Computed values

## rhombohedral LiScO2 (R-3m, rhombohedral)
hybrid DFT (HSE06) results
calculated smallest valence-to-conduction band separation at the same k-point: 6.52 eV

## tetragonal K2RuO2 (P-42m, tetragonal)
hybrid DFT (HSE06) results
calculated smallest valence-to-conduction band separation at the same k-point: 3.19 eV

## tetragonal LiBaInP2 (I-4m2, tetragonal)
HSEsol results
calculated smallest valence-to-conduction band separation at the same k-point: 1.10 eV
calculated band gap with SOC: 1.06 eV
density ρ: 4.74 g/cm^3
energy above the convex hull of competing phases: -34 meV atom⁻¹

## BaMn3FeF11 (R3c)
hybrid DFT (HSE06) results
calculated smallest valence-to-conduction band separation at the same k-point: 2.52 eV
density ρ: 4.00 g/cm^3
energy above the convex hull of competing phases: 32 meV atom⁻¹